First-principles data

compound & space group & method & field gradient Vzz (Mn) [×10²¹ V/m²] & field gradient's asymmetry (Mn) & quadrupole coupling size (Mn) [MHz] & highest NQR line (Mn) [MHz] & field gradient Vzz (Si) [×10²¹ V/m²] & field gradient's asymmetry (Si) \\
\hline
CeMnSi & #129 & r2SCAN & -0.51 & 0.57 & 4.11 & 1.17 & 0.93 & 0.05 \\